1. (1 0 0) γ-P₃N₅ surface, 3.9 Å slab: PBEsol (remark: doubtful: the gap is so narrow that the bands may be crossed or inverted) calculated direct gap Eg,dir 0.159 eV
2. GaB2N2As (Cm), (010) surface, 9.1 Å film: PBE (remark: doubtful: the cells may differ in a second way, such as a distortion that only some of them made, so their differences needn't come from the stated change) calculated direct gap Eg,dir 1.346 eV
3. Mg₂CdO₃ (magnesium cadmium oxide) (I4/mmm, tetragonal), (1 1 0) surface, 4.4 Å slab: PBEsol calculated direct gap Eg,dir 2.211 eV
4. PbS (lead sulfide) (P6₃mc, hexagonal), (101̄0) surface, 7.1 Å slab: HSE06 calculated direct gap Eg,dir 1.487 eV; vs experiment: bulk PbS (rocksalt, Fm-3m): smallest direct gap 0.41 eV (300 K)